Computed values

formula  space group  case  method  remark  result
amorphous InGaZnO4 of low density (5.53 g/cm³)  -  Zn atom (bonded to 5 O at 1.95 to 2.31 Å), defect-free, quenched sample 2  LAK on r2SCAN geometries  such values missed their lab check; a learned potential made the glass  C_Q (e²qQ/h) of ⁶⁷Zn -23.1 MHz
dehydrated surface of amorphous SiO$_{2}$ bearing strained, exposed Si centers and 1.4 free OH groups per square nanometer  -  reaction [C6H5N]H* + MoCl5 → [C6H5N]MoCl4* + HCl at a full inhibitor layer of aniline (bound by aniline → C6H6N* + H*; 1.4 per nm²), less one molecule per cell,, lateral cell area: 1.45 nm²  r2SCAN+rVV10  one patch of a glass that a learned potential made; the slab has a lower form  Bader atomic charge of the N atom taking part in the reaction, at the transition state -1.57 e; Bader atomic charge of the H atom taking part in the reaction, at the transition state 0.41 e; Bader atomic charge of the Mo atom taking part in the reaction, at the transition state 2.07 e; Bader atomic charge of the Cl atom taking part in the reaction, at the transition state -0.50 e
single Ru adatom at an A step (with a square microfacet), with In in every third site of its edge, of Ru(0001)  -  -  transition-state theory on RPBE with PBEsol's prefactor  the same calculation in r2SCAN+rVV10 missed its lab check on barriers; the adatom is metastable, as it's lower once it enters or rearranges the surface; the added element's arrangement is assumed  terrace hopping rate per path at 25 °C 0.052 s⁻¹; terrace hopping rate per path at 100 °C 31 s⁻¹; terrace hopping rate per path at 250 °C 45000 s⁻¹; terrace hopping rate per path at 400 °C 2.5e+06 s⁻¹
gas-phase reaction AlMeCl2 + HF → AlMeFCl + HCl  -  -  ωB97M-V//PBE0-D3(BJ)  not checked against measurements; the saddle lies below the separated products; the reactants first form a complex; the barrier from the reactants' complex may be much higher  Δ‡H (one step, 298 K, from separated reactants) -38.3 kJ/mol; single-step Gibbs energy of the transition state relative to separated reactants at 298 K and 1 bar 3 kJ/mol; single-step Gibbs energy of the transition state relative to separated reactants at 500 K and 1 bar 31 kJ/mol; single-step Gibbs energy of the transition state relative to separated reactants at 700 K and 1 bar 59 kJ/mol
(010) 180° domain wall in orthorhombic Pca21 HfO$_{2}$  -  with the tetragonal pattern reversed and the polar layers shifted by half a cell, strained across the polar axis by 0% along a and +3% along b  GGA-PBEsol  not checked against measurements; the cell's two walls differ  domain wall formation energy (DWE) 358.1 mJ/m²; energy barrier for collective wall migration by one step (O remains in its cation tetrahedron) 233.4 mJ/m²
amorphous oxide with a metal composition of In:Ga:Zn = 10:1:1  -  In atom (bonded to 6 O; 3.40 Å from the defect) at interstitial H (charge -1; as H on metal; nearest metals In at 1.8 Å, In at 2.1 Å, In at 2.9 Å, In at 2.9 Å and In at 3.2 Å)  r²SCAN  such values missed their lab check, which had only other elements; a learned potential made the glass; usually not the lowest form at this charge  nuclear quadrupole interaction constant C_Q(¹¹⁵In) 162 MHz; quadrupolar asymmetry 0.89
β-Si$_{3}$N$_{4}$  No. 176  Al$_{Si}$–H$_{i}$ complex, lowest-energy configuration for each charge state  r²SCAN  the pair may not be bound; not checked against measurements  Ω$_{rel}$ for q = -2 with E$_{F}$ at the valence-band maximum 9.2 Å3; ΔV$_{rel}$ (q = -2, E$_{F}$ = E$_{C}$) 4.6 Å3; dΔE_f/dε for (001) in-plane biaxial strain (positive in tension), q = -2, ε$_{F}$ = 0 at the VBM -262 meV/%; lowest slope of formation energy vs. tensile strain among defect orientations, uniaxial stress along [100], charge -2, Fermi level at the valence band maximum -130 meV/%; strain coefficient of the formation energy (tension positive) for uniaxial loading along [100] with free lateral relaxation, most positive over orientations, charge -2, Fermi level at E$_{V}$ -33 meV/%
isolated Li⁰–Mn⁰ atom pair  -  lowest electronic state found, positive when Mn carries the partial positive charge  scalar-relativistic r2SCAN  -  μ(R = 0.07 Å) 1.14 D; μ(R = 0.1 Å) 1.15 D; μ(R = 0.125 Å) 1.10 D; μ(R = 0.15 Å) 1.82 D; μ(R = 0.2 Å) 1.79 D; μ(R = 0.25 Å) 1.78 D
amorphous oxide with a metal composition of In:Ga:Zn = 4:2:3  -  Ga atom (bonded to 4 O; 2.80 Å from the defect) at interstitial H (charge -1; as a hydroxyl; nearest metals Ga at 2.4 Å, Zn at 2.5 Å, Ga at 2.8 Å, Ga at 2.9 Å and In at 3.0 Å)  r²SCAN  such values missed their lab check; a learned potential made the glass; it may ionize in a larger cell; metals trap two of the electrons, and in HSE06 such forms are almost never as stable as charge +1; includes a lasting rearrangement of the glass  ⁷¹Ga quadrupolar coupling constant C_Q 13.0 MHz; quadrupolar asymmetry 0.79
amorphous oxide with a metal composition of In:Ga:Zn = 5:1:3  -  In atom (bonded to 5 O; to 6 O without the defect; 2.47 Å from the defect) at an O vacancy (charge +2; the missing O was bonded to 2 In and 1 Zn; nearest metals Zn at 2.0 Å, In at 2.4 Å, In at 2.5 Å, In at 3.4 Å and In at 3.5 Å)  HSE06 on r2SCAN geometries  such values missed their lab check, which had only other elements; a learned potential made the glass  nuclear quadrupole interaction constant C_Q(¹¹⁵In) 316 MHz
gas-phase dissociative electron attachment e⁻ + ZnEt(NH2) → ZnEt⁻ + NH2  -  -  B2GP-PLYP-D3(BJ)//ωB97X-D3(BJ)  not checked against measurements  thermochemical reaction threshold ΔE(0 K) 2.81 eV
Cl$_{2}$ on 4H-SiC(0001) terminated by one H atom per surface Si atom  -  coverage 1.02 × 10¹⁴ cm⁻², molecular state  r2SCAN+rVV10  -  shortest adsorbate-surface Cl(ads)···H(surf) contact (non-bonded) 2.25 Å; largest change in d(Cl–Cl) from the free to the adsorbed molecule 0.024 Å
N2H4 adsorbed on Si(100)-(2×1), with one OH and one H on each dimer, and every OH on the same side of the row  -  coverage 0.85 per nm², intact  r2SCAN+rVV10  -  shortest O-H···N hydrogen bond length, from surface H to acceptor N 1.75 Å; largest change in N-H bond length on adsorption 0.004 Å; largest change in d(N–N) from the free to the adsorbed molecule 0.000 Å
Ni(CH$_{3}$C(O)CHC(CH$_{2}$)O) adsorbed at the (111) face of NiSi$_{2}$ with Si termination  -  -  rev-vdW-DF2  -  d$_{min}$(Ni–Si), adsorbate Ni to surface Si 2.21 Å; minimum Ni(ads)-Ni(surf) bond distance 2.56 Å; d$_{min}$(O–Si), adsorbate O to surface Si 1.71 Å; longest Ni–C bond in the adsorbed species 2.16 Å; longest intra-adsorbate C-C bond length 1.49 Å; longest C–O bond in the adsorbed species 1.41 Å
bare TiN(100) surface  -  dicarbonyl(methylcyclopentadienyl)(nitrosyl)molybdenum adsorbed on a full inhibitor layer of acetylacetone (enol) (bound by Hacac → C5H7O2* + ½ H2; 3.4 per nm²), lateral cell area: 1.78 nm²  r2SCAN+rVV10  its electronic state is in doubt  shortest H(molecule)–H(inhibitor) distance 2.23 Å; z-position of the precursor Mo relative to the top heavy atom of the undisturbed layer 3.4 Å; net molecular charge in the adsorbed state (Bader partitioning) -0.10 e
one added water molecule (whole or as two hydroxyls) in amorphous Ga-Zn oxide (Ga:Zn = 1:1)  -  at a site beside a void where it rests at charge 0 as two hydroxyls, with O bonded to Ga at 2.01 Å, Zn at 2.10 Å, Ga at 2.14 Å, and O bonded to Ga at 2.01 Å, Zn at 2.04 Å, Fermi level at the conduction band minimum, against water vapour  HISS  a learned potential made the glass; not checked against measurements, and a related check on crystals missed; without dispersion; one site in one model  defect formation energy, q = 0 -0.33 eV
MoO$_{2}$I on the (110) surface of molybdenum  -  -  detailed balance with unit sticking on rev-vdW-DF2  this method missed its lab check on binding energies; a bond is so stretched that an adsorbate may be little more than its pieces; some starts fell apart, so it may be short-lived  log10 of the desorption rate constant in s⁻¹ at 200 °C -47.3; log10 of the desorption rate constant in s⁻¹ at 300 °C -35.8; log10 of the desorption rate constant in s⁻¹ at 400 °C -27.7
SiMe3(NMe2) adsorbed on Si0.5Ge0.5(100)-(2×1), with one H on each dimer atom  -  coverage 0.82 × 10¹⁴ cm⁻², molecular state  r2SCAN+rVV10  one random arrangement of the alloy  substrate deformation energy E$_{def}$,sub 0.00 eV; deformation energy of the adsorbate 0.02 eV; interaction energy of the deformed adsorbate and surface -0.49 eV; non-local dispersion part of the adsorption energy -0.35 eV
gas-phase reaction Zr2F8 → 2 ZrF4  -  -  optB88-vdW//PBE0-D3(BJ)  not checked against measurements  enthalpy of dissociation at 298 K 80.6 kJ/mol
OH-terminated α-Al$_{2}$O$_{3}$(0001) with a bridging-OH coverage of 15.3 per nm²  -  reaction O-H* + SiH2Cl2 → O-SiH2Cl* + HCl (first ligand exchange), 1.37 nm² slab cell  transition-state theory on r2SCAN+rVV10  this method missed its lab check on barriers; the products lie above the transition state  common logarithm of the barrier-crossing frequency per free site, in s⁻¹, from the gas at 1 Torr and 100 °C 4.6; common logarithm of the barrier-crossing frequency per free site, in s⁻¹, from the gas at 1 Torr and 200 °C 3.7; common logarithm of the barrier-crossing frequency per free site, in s⁻¹, from the gas at 1 Torr and 300 °C 3.1; common logarithm of the barrier-crossing frequency per free site, in s⁻¹, from the gas at 1 Torr and 400 °C 2.7; log10 of the rate constant in s⁻¹ from the adsorbed state at 100 °C 9.6; log10 of the rate constant in s⁻¹ from the adsorbed state at 200 °C 10.1